Simulation summary

## ZnF2(110), reaction Zn(TMEDA)* + 2 F* → Zn vacancy + ZnF2(TMEDA)(g) (TMEDA = tetramethylethylenediamine) at a top Zn atom (originally bonded to 5 F), 1.65 nm² cell
r²SCAN+rVV10 results
remark: not checked against measurements
etch product desorption energy: 4.82 eV

## substitutional Ni at the W site 5.1 Å below the Si-terminated (112) surface of tetragonal WSi2
rev-vdW-DF2 results
height of Ni relative to the top atomic plane of the clean surface: -5.18 Å
displacement Δr of Ni from its nominal lattice site: 0.07 Å
Ni–Si NN distance: 2.55 Å
Ni Bader charge: -0.16 e
max. host atom displacement: 0.13 Å

## amorphous 1:1:4 indium-gallium-zinc oxide, O atom (bonded to 1 In and 2 Zn; 3.48 Å from the defect) at an O vacancy (charge 0; the missing O was bonded to 1 In, 1 Ga and 1 Zn; nearest metals Ga at 1.4 Å, In at 1.8 Å, Zn at 2.5 Å, In at 3.5 Å and In at 3.5 Å)
HSE06 on r²SCAN geometries results
remark: such values missed their lab check; a learned potential made the glass
¹⁷O quadrupole coupling constant (C_Q): 4.25 MHz

## H2 on fluorinated r-TiO2(110) with terminal and bridging F densities of 5.2 and 5.2 nm⁻², molecular adsorption, coverage 0.87 nm⁻²
rev-vdW-DF2//r²SCAN+rVV10 results
remark: not checked against measurements; depends on the slab's thickness; the surface is metastable, as it has a lower form
ΔE_ads (negative means binding): -0.05 eV